Relaxed structures from a DFT study of Os on Al's site at the 1/2⟨110⟩ edge dislocation in Al (Fm-3m)

They can include metastable forms and reference structures, such as a clean host or a free molecule. Learned potentials proposed many of the starting structures, and made any amorphous part.

The defect in the dipole's cell (Al743Os), relaxed in PBEsol with the first 504 atoms held:
744
Lattice="44.2214 0 0 0.0733 27.8419 2.4589 0 0 9.8355" pbc="T T T"
Al 5.705 1.381 0.748
Al 17.616 1.38 0.744
Al 8.663 1.494 0.717
Al 11.652 1.538 0.703
Al 14.649 1.497 0.713
Al 41.128 0.952 0.814
Al 23.516 1.069 0.798
Al 44.054 1.094 0.795
Al 2.763 1.239 0.775
Al 20.571 1.227 0.774
Al 29.549 7.71 0.784
Al 32.38 7.662 0.786
Al 35.214 7.672 0.785
Al 38.047 7.735 0.78
Al 26.724 7.805 0.781
Al 40.875 7.838 0.775
Al 23.913 7.932 0.781
Al 43.688 7.966 0.775
Al 2.254 8.104 0.787
Al 21.132 8.079 0.795
Al 18.395 8.247 0.841
Al 4.997 8.258 0.827
Al 7.69 8.405 0.917
Al 15.707 8.394 0.939
Al 10.361 8.413 1.019
Al 13.035 8.398 1.031
Al 7.086 3.719 1.524
Al 16.238 3.718 1.517
Al 10.112 3.793 1.476
Al 13.195 3.79 1.47
Al 33.798 3.027 1.644
Al 27.994 3.139 1.628
Al 30.898 3.052 1.641
Al 36.697 3.073 1.636
Al 39.597 3.172 1.621
Al 25.085 3.265 1.61
Al 42.499 3.298 1.605
Al 1.188 3.435 1.587
Al 22.164 3.411 1.589
Al 4.118 3.578 1.564
Al 19.221 3.568 1.561
Al 39.405 10.11 1.591
Al 25.406 10.202 1.598
Al 42.198 10.234 1.595
Al 0.751 10.38 1.605
Al 22.637 10.352 1.61
Al 3.505 10.539 1.625
Al 19.889 10.521 1.634
Al 0.529 17.454 1.637
Al 3.306 17.599 1.646
Al 20.097 17.596 1.641
Al 6.101 17.719 1.649
Al 17.312 17.719 1.646
Al 8.904 17.8 1.65
Al 11.71 17.828 1.65
Al 14.514 17.8 1.649
Al 6.241 10.697 1.658
Al 17.155 10.689 1.668
Al 8.977 10.79 1.696
Al 11.7 10.8 1.716
Al 14.421 10.78 1.704
Al 11.655 6.036 2.095
Al 8.524 6.027 2.199
Al 14.783 6.018 2.173
Al 5.454 5.922 2.335
Al 17.883 5.912 2.322
Al 32.364 5.342 2.441
Al 29.497 5.393 2.436
Al 35.23 5.352 2.439
Al 38.097 5.42 2.431
Al 26.625 5.492 2.425
Al 40.967 5.527 2.42
Al 23.745 5.62 2.411
Al 43.842 5.652 2.407
Al 2.512 5.784 2.388
Al 20.845 5.761 2.386
Al 43.51 12.657 2.426
Al 2.047 12.819 2.445
Al 21.346 12.799 2.448
Al 1.468 26.739 2.443
Al 22.008 26.727 2.445
Al 4.394 26.88 2.424
Al 19.069 26.879 2.423
Al 7.321 27.003 2.404
Al 16.133 27.007 2.401
Al 4.802 12.976 2.467
Al 18.598 12.964 2.473
Al 7.563 13.094 2.491
Al 10.326 13.146 2.512
Al 13.083 13.143 2.515
Al 15.841 13.085 2.497
Al 1.818 19.867 2.466
Al 4.633 19.992 2.464
Al 18.784 19.995 2.46
Al 7.463 20.091 2.46
Al 10.297 20.148 2.455
Al 13.13 20.15 2.454
Al 15.961 20.096 2.456
Al 42.76 26.595 2.463
Al 22.045 1.147 3.245
Al 1.297 1.166 3.244
Al 4.233 1.311 3.221
Al 19.095 1.305 3.219
Al 7.181 1.444 3.191
Al 16.135 1.446 3.186
Al 10.153 1.526 3.166
Al 13.155 1.528 3.164
Al 30.964 7.679 3.245
Al 33.797 7.66 3.245
Al 36.631 7.697 3.241
Al 28.135 7.753 3.241
Al 39.463 7.782 3.236
Al 25.316 7.866 3.239
Al 42.284 7.9 3.233
Al 0.865 8.034 3.237
Al 22.517 8.003 3.244
Al 39.665 0.886 3.283
Al 24.986 0.992 3.268
Al 42.591 1.023 3.263
Al 3.632 8.179 3.261
Al 19.757 8.16 3.271
Al 6.349 8.34 3.325
Al 17.047 8.333 3.343
Al 0.611 15.098 3.266
Al 20.027 15.244 3.281
Al 3.373 15.255 3.282
Al 6.145 15.385 3.292
Al 17.263 15.379 3.293
Al 8.927 15.467 3.3
Al 11.709 15.494 3.305
Al 14.488 15.464 3.302
Al 0.233 22.114 3.297
Al 3.112 22.243 3.283
Al 20.329 22.245 3.282
Al 5.983 22.359 3.272
Al 8.851 22.444 3.263
Al 14.583 22.448 3.261
Al 17.453 22.364 3.269
Al 11.717 22.477 3.258
Al 9.027 8.428 3.433
Al 11.697 8.394 3.499
Al 14.37 8.41 3.452
Al 11.652 3.796 3.923
Al 2.65 3.506 4.036
Al 20.697 3.488 4.035
Al 17.735 3.647 4
Al 5.596 3.651 4.005
Al 8.59 3.769 3.958
Al 14.726 3.768 3.95
Al 32.348 3.03 4.102
Al 35.247 3.042 4.1
Al 29.447 3.089 4.094
Al 38.147 3.118 4.088
Al 26.541 3.199 4.078
Al 41.047 3.233 4.072
Al 23.627 3.337 4.059
Al 43.952 3.366 4.055
Al 40.803 10.168 4.051
Al 24.019 10.274 4.062
Al 43.587 10.305 4.057
Al 21.261 10.434 4.079
Al 2.13 10.458 4.072
Al 4.874 10.62 4.099
Al 18.521 10.609 4.109
Al 15.787 10.747 4.146
Al 7.609 10.757 4.136
Al 1.915 17.529 4.102
Al 4.702 17.663 4.107
Al 18.706 17.662 4.103
Al 7.502 17.765 4.108
Al 10.307 17.821 4.109
Al 13.113 17.821 4.108
Al 15.914 17.766 4.107
Al 42.873 24.327 4.119
Al 1.567 24.467 4.101
Al 21.895 24.46 4.102
Al 4.472 24.598 4.084
Al 18.979 24.6 4.082
Al 7.372 24.71 4.068
Al 16.072 24.715 4.065
Al 10.271 24.779 4.057
Al 13.17 24.782 4.056
Al 10.341 10.801 4.169
Al 13.059 10.794 4.173
Al 10.096 6.039 4.586
Al 13.213 6.032 4.57
Al 6.968 5.985 4.738
Al 16.353 5.978 4.715
Al 19.376 5.836 4.822
Al 3.973 5.853 4.828
Al 11.724 27.094 4.846
Al 33.797 5.339 4.899
Al 28.062 5.438 4.89
Al 30.931 5.361 4.898
Al 36.663 5.38 4.894
Al 39.532 5.47 4.885
Al 25.187 5.554 4.878
Al 42.403 5.588 4.873
Al 1.063 5.718 4.858
Al 22.299 5.689 4.859
Al 42.129 12.58 4.878
Al 0.669 12.738 4.894
Al 22.72 12.714 4.894
Al 3.424 12.899 4.914
Al 19.973 12.884 4.919
Al 6.181 13.042 4.938
Al 17.221 13.032 4.944
Al 0.419 19.799 4.922
Al 3.223 19.931 4.925
Al 20.191 19.933 4.919
Al 6.047 20.046 4.921
Al 17.374 20.05 4.917
Al 8.88 20.126 4.916
Al 14.546 20.129 4.914
Al 11.713 20.156 4.913
Al 23.481 26.648 4.915
Al 44.226 26.667 4.911
Al 2.931 26.811 4.892
Al 20.538 26.804 4.893
Al 5.857 26.946 4.872
Al 17.601 26.947 4.871
Al 8.787 27.05 4.854
Al 14.664 27.054 4.852
Al 8.945 13.128 4.961
Al 14.462 13.121 4.967
Al 11.705 13.151 4.976
Al 8.663 1.494 5.635
Al 11.652 1.538 5.621
Al 14.649 1.497 5.631
Al 41.128 0.952 5.732
Al 23.516 1.069 5.716
Al 44.054 1.094 5.713
Al 2.763 1.239 5.692
Al 20.571 1.227 5.692
Al 5.705 1.381 5.666
Al 17.616 1.38 5.662
Al 29.549 7.71 5.702
Al 32.38 7.662 5.704
Al 35.214 7.672 5.702
Al 38.047 7.735 5.698
Al 26.724 7.805 5.698
Al 40.875 7.838 5.693
Al 23.913 7.932 5.698
Al 43.688 7.966 5.693
Al 2.254 8.104 5.704
Al 21.132 8.079 5.712
Al 4.997 8.258 5.745
Al 43.454 15.017 5.716
Al 1.99 15.178 5.734
Al 21.405 15.164 5.73
Al 4.758 15.325 5.746
Al 18.647 15.317 5.747
Al 1.674 22.179 5.749
Al 4.548 22.304 5.736
Al 18.89 22.308 5.734
Al 7.418 22.407 5.726
Al 16.018 22.412 5.723
Al 10.284 22.468 5.719
Al 13.15 22.47 5.718
Al 18.395 8.247 5.759
Al 7.69 8.405 5.835
Al 7.536 15.433 5.756
Al 15.876 15.428 5.757
Al 10.318 15.488 5.762
Al 13.099 15.486 5.763
Al 10.361 8.413 5.937
Al 13.035 8.397 5.948
Al 15.707 8.394 5.856
Al 7.086 3.719 6.442
Al 16.238 3.718 6.435
Al 10.112 3.792 6.393
Al 13.195 3.789 6.388
Al 27.994 3.139 6.546
Al 39.597 3.172 6.539
Al 25.085 3.265 6.528
Al 42.499 3.298 6.522
Al 1.188 3.435 6.505
Al 22.164 3.411 6.507
Al 4.118 3.578 6.481
Al 19.221 3.568 6.479
Al 39.405 10.11 6.509
Al 25.406 10.202 6.516
Al 42.198 10.234 6.512
Al 0.751 10.38 6.522
Al 22.637 10.352 6.528
Al 3.505 10.539 6.543
Al 20.435 24.532 6.55
Al 5.922 24.658 6.534
Al 17.525 24.662 6.532
Al 8.822 24.752 6.52
Al 11.72 24.79 6.514
Al 14.621 24.756 6.518
Al 33.798 3.027 6.561
Al 30.898 3.052 6.558
Al 36.697 3.073 6.554
Al 19.889 10.521 6.552
Al 6.241 10.697 6.576
Al 17.155 10.689 6.586
Al 8.977 10.79 6.614
Al 11.7 10.8 6.634
Al 14.421 10.78 6.622
Al 0.529 17.454 6.555
Al 3.306 17.599 6.564
Al 20.097 17.596 6.559
Al 6.101 17.719 6.567
Al 17.312 17.719 6.564
Al 8.904 17.8 6.567
Al 11.71 17.828 6.567
Al 14.514 17.8 6.566
Al 0.112 24.398 6.568
Al 3.02 24.534 6.551
Al 11.655 6.036 7.013
Al 8.525 6.027 7.116
Al 14.782 6.018 7.09
Al 17.883 5.912 7.24
Al 38.097 5.42 7.349
Al 26.625 5.492 7.343
Al 40.967 5.527 7.338
Al 23.745 5.62 7.328
Al 43.842 5.652 7.325
Al 2.512 5.784 7.306
Al 20.845 5.761 7.304
Al 5.454 5.922 7.253
Al 43.51 12.657 7.344
Al 4.394 26.88 7.342
Al 19.069 26.879 7.341
Al 7.321 27.003 7.321
Al 16.133 27.007 7.319
Al 10.255 27.081 7.307
Al 13.195 27.084 7.307
Al 32.364 5.342 7.358
Al 29.497 5.393 7.354
Al 35.23 5.352 7.356
Al 2.047 12.819 7.362
Al 21.346 12.799 7.365
Al 4.802 12.976 7.385
Al 18.598 12.964 7.391
Al 7.563 13.094 7.408
Al 10.326 13.146 7.43
Al 13.083 13.143 7.433
Al 15.841 13.085 7.415
Al 1.818 19.867 7.383
Al 4.633 19.992 7.382
Al 18.784 19.995 7.377
Al 7.463 20.091 7.377
Al 10.297 20.148 7.373
Al 13.13 20.15 7.372
Al 15.961 20.096 7.374
Al 42.76 26.595 7.38
Al 1.468 26.739 7.361
Al 22.008 26.727 7.363
Al 4.233 1.311 8.139
Al 19.095 1.305 8.136
Al 7.181 1.444 8.108
Al 16.135 1.446 8.104
Al 10.153 1.526 8.083
Al 13.154 1.528 8.081
Al 39.665 0.886 8.2
Al 24.986 0.992 8.185
Al 42.591 1.023 8.18
Al 22.045 1.147 8.163
Al 1.297 1.166 8.161
Al 30.964 7.68 8.162
Al 33.797 7.66 8.162
Al 36.631 7.697 8.159
Al 28.135 7.753 8.158
Al 39.463 7.782 8.153
Al 25.316 7.866 8.156
Al 42.284 7.9 8.15
Al 0.865 8.034 8.155
Al 22.518 8.003 8.161
Al 3.632 8.179 8.178
Al 19.757 8.159 8.188
Al 6.349 8.34 8.242
Al 0.611 15.098 8.184
Al 20.027 15.244 8.198
Al 3.373 15.255 8.199
Al 6.145 15.385 8.21
Al 17.263 15.379 8.211
Al 8.927 15.467 8.218
Al 11.709 15.494 8.223
Al 14.488 15.464 8.22
Al 0.233 22.114 8.215
Al 3.112 22.243 8.201
Al 20.329 22.245 8.2
Al 5.983 22.359 8.19
Al 8.851 22.444 8.18
Al 14.583 22.448 8.178
Al 17.453 22.364 8.187
Al 11.717 22.477 8.176
Al 17.047 8.334 8.26
Al 9.026 8.428 8.35
Al 11.697 8.394 8.416
Al 14.37 8.41 8.369
Al 11.652 3.796 8.841
Al 17.735 3.647 8.917
Al 5.597 3.651 8.922
Al 8.59 3.769 8.875
Al 14.726 3.768 8.867
Al 32.348 3.03 9.02
Al 35.247 3.042 9.017
Al 29.447 3.089 9.011
Al 38.147 3.118 9.005
Al 26.541 3.199 8.996
Al 41.047 3.233 8.989
Al 23.627 3.337 8.976
Al 43.952 3.366 8.972
Al 2.649 3.506 8.953
Al 20.697 3.488 8.953
Al 40.803 10.168 8.969
Al 24.019 10.274 8.979
Al 43.587 10.305 8.975
Al 21.261 10.434 8.996
Al 2.13 10.458 8.99
Al 4.874 10.62 9.017
Al 18.522 10.609 9.026
Al 1.915 17.529 9.019
Al 4.702 17.663 9.024
Al 18.706 17.662 9.021
Al 7.502 17.765 9.025
Al 10.307 17.821 9.026
Al 13.113 17.821 9.025
Al 15.914 17.766 9.024
Al 42.874 24.327 9.037
Al 1.567 24.467 9.018
Al 21.895 24.46 9.019
Al 4.472 24.598 9.001
Al 18.979 24.6 8.999
Al 7.372 24.71 8.985
Al 16.072 24.715 8.983
Al 10.271 24.779 8.975
Al 13.17 24.782 8.974
Al 15.787 10.747 9.063
Al 7.609 10.757 9.053
Al 10.341 10.801 9.086
Al 13.059 10.794 9.09
Al 10.095 6.039 9.503
Al 13.213 6.032 9.488
Al 16.352 5.978 9.631
Al 19.376 5.836 9.739
Al 3.973 5.853 9.745
Al 6.968 5.985 9.654
Al 33.797 5.339 9.816
Al 28.062 5.438 9.807
Al 30.931 5.361 9.815
Al 36.663 5.38 9.811
Al 39.532 5.47 9.802
Al 25.187 5.554 9.795
Al 42.403 5.588 9.79
Al 1.063 5.718 9.775
Al 22.299 5.689 9.777
Al 42.129 12.58 9.795
Al 0.669 12.738 9.811
Al 22.72 12.714 9.812
Al 3.424 12.899 9.832
Al 19.973 12.884 9.837
Al 0.419 19.799 9.839
Al 3.223 19.932 9.842
Al 20.191 19.933 9.836
Al 6.047 20.046 9.838
Al 17.374 20.05 9.834
Al 8.88 20.126 9.833
Al 14.546 20.129 9.831
Al 11.713 20.156 9.83
Al 23.481 26.648 9.833
Al 44.226 26.667 9.828
Al 2.931 26.811 9.81
Al 20.538 26.804 9.81
Al 5.857 26.946 9.79
Al 17.601 26.948 9.788
Al 8.787 27.05 9.771
Al 11.724 27.094 9.764
Al 14.664 27.054 9.77
Al 6.181 13.042 9.855
Al 17.221 13.032 9.861
Al 8.945 13.128 9.878
Al 14.462 13.122 9.884
Al 11.705 13.151 9.893
Al 43.454 15.017 10.633
Al 21.405 15.164 10.648
Al 7.418 22.407 10.643
Al 16.018 22.412 10.64
Al 10.284 22.468 10.636
Al 13.15 22.47 10.635
Al 1.99 15.178 10.651
Al 4.758 15.325 10.664
Al 18.647 15.317 10.664
Al 7.536 15.433 10.673
Al 15.876 15.428 10.674
Al 10.318 15.488 10.68
Al 13.099 15.486 10.681
Al 1.674 22.179 10.666
Al 4.548 22.304 10.654
Al 18.89 22.308 10.651
Al 17.525 24.662 11.449
Al 8.822 24.751 11.437
Al 11.72 24.79 11.431
Al 14.621 24.756 11.435
Al 0.112 24.398 11.485
Al 3.02 24.534 11.468
Al 20.435 24.532 11.468
Al 5.922 24.658 11.452
Al 10.255 27.081 12.225
Al 13.195 27.084 12.224
Al 32.328 0.717 0.838
Al 35.249 0.716 0.84
Al 29.392 0.798 0.827
Al 38.184 0.812 0.83
Al 26.448 0.93 0.816
Al 30.993 10.01 1.598
Al 33.791 9.986 1.597
Al 36.6 10.022 1.593
Al 28.194 10.092 1.596
Al 33.823 17.029 1.56
Al 36.528 17.027 1.578
Al 31.123 17.088 1.578
Al 39.266 17.135 1.598
Al 28.403 17.166 1.61
Al 25.645 17.299 1.619
Al 42.002 17.298 1.622
Al 22.879 17.445 1.634
Os 32.543 19.201 2.341
Al 35.121 19.402 2.272
Al 37.807 19.416 2.347
Al 35.184 12.325 2.407
Al 29.634 12.386 2.412
Al 32.406 12.357 2.404
Al 37.971 12.387 2.407
Al 26.858 12.493 2.415
Al 40.748 12.506 2.413
Al 24.1 12.639 2.428
Al 29.954 19.486 2.37
Al 27.185 19.584 2.423
Al 40.506 19.58 2.426
Al 24.409 19.719 2.453
Al 43.252 19.732 2.456
Al 21.605 19.86 2.461
Al 33.829 26.209 2.511
Al 30.864 26.295 2.502
Al 36.814 26.289 2.502
Al 27.881 26.445 2.484
Al 39.801 26.446 2.481
Al 24.941 26.578 2.464
Al 31.054 14.728 3.214
Al 33.812 14.687 3.206
Al 36.578 14.673 3.215
Al 28.285 14.775 3.229
Al 39.333 14.782 3.23
Al 25.539 14.929 3.248
Al 42.082 14.936 3.248
Al 33.788 0.707 3.299
Al 30.861 0.751 3.287
Al 36.714 0.755 3.295
Al 27.923 0.859 3.278
Al 22.786 15.087 3.264
Al 26.097 21.97 3.31
Al 41.547 21.984 3.329
Al 23.201 22.102 3.293
Al 32.06 21.588 3.447
Al 38.546 21.839 3.418
Al 29.046 21.853 3.365
Al 35.496 21.777 3.573
Al 32.486 17.046 3.974
Al 35.22 16.972 4.031
Al 37.922 17.056 4.05
Al 29.589 10.041 4.056
Al 32.391 9.989 4.053
Al 35.199 9.993 4.054
Al 26.798 10.144 4.056
Al 38.005 10.058 4.051
Al 29.707 17.034 4.051
Al 26.999 17.214 4.073
Al 40.639 17.217 4.069
Al 24.259 17.373 4.086
Al 43.376 17.379 4.09
Al 21.49 17.523 4.098
Al 27.748 24.175 4.136
Al 39.911 24.178 4.146
Al 24.805 24.312 4.115
Al 33.758 23.892 4.165
Al 30.754 24.003 4.157
Al 36.914 24.05 4.188
Al 33.829 19.433 4.628
Al 31.194 19.303 4.739
Al 36.476 19.37 4.754
Al 39.153 19.493 4.849
Al 31.018 12.346 4.862
Al 33.796 12.312 4.859
Al 36.581 12.348 4.867
Al 28.242 12.433 4.873
Al 39.362 12.44 4.87
Al 25.477 12.562 4.882
Al 28.54 19.487 4.852
Al 25.794 19.652 4.9
Al 41.875 19.66 4.906
Al 23.008 19.79 4.918
Al 29.381 26.359 4.941
Al 26.414 26.505 4.929
Al 41.285 26.52 4.93
Al 35.317 26.24 4.969
Al 32.352 26.252 4.964
Al 38.327 26.381 4.959
Al 29.389 0.802 5.741
Al 38.188 0.814 5.747
Al 26.451 0.926 5.729
Al 29.666 14.721 5.688
Al 32.43 14.655 5.666
Al 35.192 14.652 5.673
Al 37.956 14.72 5.684
Al 26.91 14.849 5.701
Al 40.709 14.855 5.698
Al 24.16 15.005 5.716
Al 21.763 22.171 5.746
Al 32.324 0.719 5.756
Al 35.252 0.72 5.759
Al 27.579 21.891 5.782
Al 40.057 21.91 5.816
Al 24.65 22.034 5.759
Al 43.004 22.051 5.771
Al 30.662 21.73 5.911
Al 33.775 21.731 6.043
Al 36.986 21.78 5.991
Al 31.104 17.027 6.447
Al 33.828 17.021 6.418
Al 30.99 10.011 6.514
Al 33.793 9.986 6.513
Al 36.601 10.019 6.511
Al 28.192 10.087 6.515
Al 36.551 17.017 6.496
Al 28.369 17.135 6.527
Al 39.273 17.132 6.519
Al 25.635 17.293 6.541
Al 42.004 17.298 6.539
Al 22.874 17.444 6.551
Al 32.263 23.987 6.644
Al 29.245 24.088 6.581
Al 38.412 24.101 6.627
Al 26.271 24.243 6.577
Al 41.394 24.257 6.588
Al 23.344 24.384 6.567
Al 35.349 23.97 6.652
Al 32.507 19.368 7.189
Al 35.161 19.401 7.168
Al 32.405 12.325 7.323
Al 35.186 12.32 7.325
Al 29.629 12.379 7.331
Al 37.971 12.387 7.328
Al 26.86 12.496 7.337
Al 40.747 12.506 7.334
Al 24.1 12.64 7.348
Al 29.852 19.412 7.314
Al 37.822 19.415 7.27
Al 40.513 19.577 7.343
Al 27.154 19.575 7.35
Al 24.396 19.718 7.372
Al 43.253 19.732 7.376
Al 21.603 19.86 7.38
Al 33.837 26.243 7.434
Al 30.856 26.312 7.408
Al 36.826 26.299 7.426
Al 27.892 26.434 7.386
Al 39.807 26.447 7.404
Al 24.94 26.577 7.379
Al 33.808 14.646 8.12
Al 31.044 14.68 8.135
Al 36.571 14.681 8.131
Al 39.33 14.789 8.15
Al 33.79 0.708 8.221
Al 30.855 0.755 8.212
Al 36.723 0.759 8.214
Al 27.916 0.863 8.198
Al 28.291 14.794 8.152
Al 25.54 14.936 8.169
Al 42.082 14.937 8.165
Al 22.786 15.086 8.182
Al 26.093 21.974 8.224
Al 41.543 21.986 8.246
Al 23.199 22.103 8.211
Al 38.559 21.838 8.338
Al 29.025 21.852 8.253
Al 32.186 21.748 8.475
Al 35.26 21.726 8.583
Al 32.459 16.98 8.868
Al 35.168 16.987 8.936
Al 29.591 10.048 8.974
Al 32.391 9.992 8.973
Al 35.196 9.999 8.972
Al 26.798 10.144 8.974
Al 38.005 10.056 8.969
Al 29.762 17.091 8.982
Al 37.893 17.071 8.97
Al 27.028 17.231 9.002
Al 40.629 17.218 8.99
Al 24.265 17.371 9.006
Al 43.374 17.378 9.007
Al 21.493 17.522 9.016
Al 27.733 24.189 9.038
Al 24.799 24.316 9.03
Al 33.777 23.986 9.125
Al 36.875 24 9.101
Al 30.715 24.057 9.056
Al 39.915 24.181 9.064
Al 33.817 19.296 9.682
Al 36.464 19.387 9.674
Al 33.791 12.323 9.783
Al 36.578 12.35 9.785
Al 28.244 12.441 9.793
Al 31.02 12.352 9.788
Al 39.359 12.444 9.788
Al 25.479 12.568 9.8
Al 31.247 19.412 9.802
Al 28.557 19.532 9.797
Al 39.147 19.495 9.774
Al 25.799 19.651 9.822
Al 41.872 19.658 9.821
Al 23.009 19.789 9.837
Al 26.41 26.51 9.842
Al 41.284 26.521 9.85
Al 32.336 26.267 9.891
Al 35.335 26.253 9.894
Al 29.363 26.377 9.862
Al 38.314 26.365 9.87
Al 29.668 14.731 10.603
Al 32.428 14.711 10.594
Al 35.19 14.652 10.586
Al 37.947 14.73 10.597
Al 26.918 14.866 10.617
Al 40.707 14.857 10.615
Al 24.162 15.008 10.633
Al 30.47 21.836 10.741
Al 27.539 21.925 10.698
Al 40.063 21.914 10.741
Al 24.643 22.035 10.676
Al 43.005 22.05 10.685
Al 21.761 22.171 10.663
Al 36.99 21.774 10.877
Al 33.595 21.598 11.033
Al 32.227 23.93 11.545
Al 29.205 24.135 11.524
Al 38.413 24.101 11.536
Al 26.262 24.254 11.498
Al 41.396 24.257 11.508
Al 23.344 24.384 11.486
Al 35.306 23.924 11.557
